DFT results

Calculations on a (010) slab of MgCdZnTe3 (Imm2) (thickness t = 4.5 Å) with DFT (PBEsol) yield a surface energy of 0.27 J/m2.
With r²SCAN+D3(BJ), we obtain for NbSe2 (P63/mmc) a lattice constant a of 3.470 Å and a lattice constant c of 24.98 Å. When it is measured, a = 3.44, c = 25.24 Å (4H, phase reported at Nb excess x 0.05-0.17).
With r²SCAN+rVV10, we obtain for a neutral Rh vacancy (site 1 of 3) in Mo3Rh5 (Amm2) (32-atom cell) a density of states within about 0.4 eV of the Fermi level of 0.794 states/eV per atom.
With DFT (PBEsol), we obtain for the (100) surface of MgScZr (P4/nmm) (8.0 Å film) a surface energy of 1.43 J/m2.
With DFT (LDA), we obtain for the (010) surface of HfZr3N2 (Amm2) (7.6 Å film) (remark: doubtful: it includes the strain energy of another functional's geometry) a surface energy of 2.52 J/m2.
Calculations on TaSn2S4Se2 (C2/m) with mBEEF yield a density of states within about 0.2 eV of the Fermi level of 0.199 states/eV per atom.
Calculations on Ge(Si) in K2SiP2 (Ibam) (substitution level 1/6) with PET-OMAD-S (machine-learned potential) yield a substitution energy of 0.61 eV.
With DFT (r2SCAN), we obtain for a (11-20) slab of Sb3Te2 (R-3m) (thickness t = 10.5 Å) a density of states within about 0.2 eV of the Fermi level of 0.382 states/eV per atom.
Calculations on a (100) slab of Rb2GeClBr3 (Immm) (thickness t = 10.3 Å) with PBEsol+D3(BJ) yield an ionization potential of 4.60 eV.
Calculations on a neutral Fe-on-Mo antisite in CsFeMo2O8 (P-3) (36-atom cell, from the pure elements) with hybrid DFT (HSE06) (remark: not the ground state; doubtful: it includes the strain energy of another functional's geometry) yield a formation energy of 6.66 eV.
Calculations on Tc(Tl)[0] in Tl2TcCl6 (Fm-3m) (cell size N_atoms = 36) with DFT (r2SCAN) (remark: doubtful: the average over energy may be far from the value at the Fermi level itself, and can even change the other way) yield a density of states within about 0.4 eV of the Fermi level of 0.949 states/eV per atom.
With DFT (PBEsol), we obtain for As substituting for P in IrPTe (Pca21) (1 in 8) a substitution energy of 0.41 eV.
Calculations on a (11-20) slab of Cd4Se3Te (R3m) (thickness t = 4.4 Å) with HISS yield a calculated band gap of 3.04 eV.
With HISS, we obtain for a (10-10) slab of Mg2Ir3Sb (P-3m1) (thickness t = 11.5 Å) a calculated band gap of 0.00 eV.
With DFT (r2SCAN), we obtain for a (010) slab of ZrTiMo2C4 (C2/m) (thickness t = 7.7 Å) a density of states within about 0.2 eV of the Fermi level of 0.501 states/eV per atom.
With hybrid DFT (HSE06), we obtain for Ba substituting for Sr in Sr2Ca3LaTe6 (C2/m) (1 in 6) a substitution energy of -0.05 eV.